We ran optB86b-vdW on hexagonal-diamond Ge in P63/mmc and found that its bulk modulus B0 is 61 GPa. When Ge (diamond structure, Fd-3m) is measured, the bulk modulus is 77 GPa (single crystal).
We ran PBE+D3(BJ) on Al2SeS in P-6m2 (-0.8% (0001) biaxial strain) and found that its a is 3.610 Å, its cell parameter along the c axis is 16.03 Å, its mass density is 3.029 g/cm3, its mean NN distance is 2.376 Å, its minimum distance from Al to its nearest neighbors is 2.331 Å and its distance from Al to its farthest first-shell neighbor is 2.572 Å.
We ran SevenNet-l3i5 (machine-learned potential) on Hg2SSe in P63mc and found that its G_Hill is 12.71 GPa, its Young's modulus (Voigt–Reuss–Hill average) is 34.87 GPa, its single-crystal elastic constant C11 is 62.97 GPa, its single-crystal elastic constant C12 is 39.52 GPa, its single-crystal elastic constant C13 is 33.27 GPa and its single-crystal elastic constant C33 is 71.64 GPa.
When Co2CaO4 in Cmcm is calculated with MS2 (remark: doubtful: it includes the strain energy of another functional's geometry), the energy relative to the Pnma phase is 119.6 meV atom⁻¹.
We ran WC on MoNbN2 in P-3m1 (+4.5% [1-100]/[0001] shear strain) and found that its D(E) averaged from about 0.2 eV below to about 0.2 eV above EF is 0.392 states/eV per atom.
We ran MACE-MPA-0 (machine-learned potential) on Ni3Pd3FeMn in P4mm (-1% (001) biaxial strain) and found that its strain energy is 1.447 meV atom⁻¹ and its average in-plane stress (tensile positive) is -1.827 GPa.
We ran MACE-MPA-0 (machine-learned potential) on In3B2PSb4 in R3m and found that its single-crystal elastic constant C44 is 8.09 GPa.
When NiPt3GeSi3 in Pm (+3% [001] uniaxial strain, lateral dimensions fixed) is calculated with DFT (PBEsol), the D(E) averaged from about 0.2 eV below to about 0.2 eV above EF is 0.307 states/eV per atom, the strain energy is 10.23 meV atom⁻¹ and the applied uniaxial stress (σ > 0 for tension) is 7.305 GPa.
We ran DFT (PBE) on ZnCdSeTe in Pmm2 and found that its volume is 30 Å³/atom.
When HgMnSeTe in P3m1 is calculated with DFT (PBEsol), the volume is 29 Å³/atom.
We ran GFN1-xTB (tight binding) on W2SSe3 in P3m1 and found that its volume is 18 Å³/atom.
When ferruccite (NaBF4) in Cmcm is calculated with GW (G0W0 from PBE), the calculated band gap Eg is 12.5 eV.